Al segregated at the Σ5 (310)[001] symmetric tilt grain boundary in fcc Cu, Cu substitutional site, 1.1 Å off the boundary plane, 1 solute/0.81 nm² / DFT (r2SCAN) (remark: this method missed its lab check) / segregation energy from substitutional solution in bulk copper (negative when the solute is bound) 0.01 eV